Task: estimate the r2SCAN+rVV10 result for amorphous Ge35Te44Se21 (remark: a learned potential made the glass).
Answer: harmonic phonon specific heat at 100 K 0.191 J/g·K, harmonic phonon specific heat at 150 K 0.220 J/g·K, harmonic phonon specific heat at 200 K 0.233 J/g·K, harmonic phonon specific heat at 250 K 0.240 J/g·K, harmonic phonon specific heat at room temperature 0.244 J/g·K and harmonic phonon specific heat at 400 K 0.248 J/g·K